Simulation summary

## Sc at the Σ7 (21-30)[0001] symmetric tilt grain boundary in hcp Ru, substituting for Ru, 3.28 solute atoms per nm²
r2SCAN results
smallest distance between an scandium atom and any ruthenium atom: 2.76 Å
net atomic charge of the Sc solute from Bader analysis: 1.61 e
expansion normal to the boundary relative to the clean boundary: 0.16 Å